Computed values

Crystal, Case, Theory, Remark, Interaction energy (0.7 Å apart) [eV], Interaction energy (0.8 Å apart) [eV], Interaction energy (0.9 Å apart) [eV], Interaction energy (1 Å apart) [eV], Interaction energy (1.1 Å apart) [eV], Interaction energy (1.2 Å apart) [eV]
isolated Rb⁰–Ru⁰ atom pair, "zero of energy at infinitely separated atoms, lowest electronic state obtained", scalar-relativistic r2SCAN, not checked against measurements, 795.7, 493.8, 306.8, 190.5, 119.8, 75.93